{"formula": "Ta_2/Si(100)-p(2×2), clean, asymmetric dimers", "case": "most favorable adsorption geometry found, cluster unreacted with the surface", "xc": "HSE06+D3(BJ)//r²SCAN+rVV10", "remark": "the same calculation in r2SCAN+rVV10 missed its lab check; may include a change of the surface itself; rests on an intact structure that is metastable against reacting with the surface; the program warned about an electronic state", "average adatom–adatom binding energy per atom of the cluster, isolated-adatom reference (positive = attractive) [eV]": -0.08, "adatom detachment energy (one atom, final state an isolated adatom) [eV]": -0.16, "cohesive energy per atom of the adsorbed cluster, including its bonding to the surface, vs. free atoms (positive = bound) [eV]": 6.48}
{"formula": "single N-for-O substitution in amorphous-phase Ga2O3", "case": "3-fold O site, pre-defect bonds to Ga of 1.86/1.90/1.92 Å", "xc": "DD-PBE0", "remark": "a learned potential made the glass; not checked against measurements, and a related check on crystals missed; one site in one model", "(-/+) CTL below the CBM [eV]": 1.97, "(-/+) CTL above the VBM [eV]": 2.60}